Computed values

Within r2SCAN meta-GGA, Co₂RuGaC [P4/mmm, tetragonal] is found to have a permittivity at 633 nm (ε1) of 1.7 and a permittivity at 633 nm (ε2) of 24.
YScMgAg [F-43m, cubic] was studied in r2SCAN meta-GGA, where its permittivity at 633 nm (ε1) equals -0.79 and its permittivity at 633 nm (ε2) equals 8.6.
FeIrAl₂ [P4/mmm, tetragonal] was studied in r2SCAN meta-GGA, where its permittivity at 633 nm (ε1) equals -0.09 and its permittivity at 633 nm (ε2) equals 19.
La₆Ru₂Sn [C2/m, monoclinic] was studied in r2SCAN meta-GGA, where its permittivity at 633 nm (ε1) equals -0.13 and its permittivity at 633 nm (ε2) equals 23.